With GGA-PBEsol, we obtain for diffusion of the O interstitial or interstitialcy along the (10-11) twin boundary in WC-type TaN (remark: not checked against measurements) a defect segregation energy with respect to bulk TaN (negative = bound) of -3.23 eV.